Computed values

Compound & Symmetry & Method & Result \\
\hline
PbBeZn2S4 & P3m1 & HSE06 & volume 21 Å³ per atom \\
Ga2Te5 & C2/c & r2SCAN+rVV10 & energy of formation -0.3 eV per atom \\
PtAuSb2 & P-3m1 & RPA@r2SCAN & energy of formation -0.2 eV per atom \\
CoNi3Fe2 & P3m1 & MACE-MPA-0 (machine-learned potential) & shear modulus (Hill average) 75.50 GPa; Young's modulus (Hill average) 198.4 GPa; elastic constant C11 302.0 GPa; elastic constant C12 121.8 GPa; elastic constant C13 99.18 GPa; elastic constant C33 357.7 GPa \\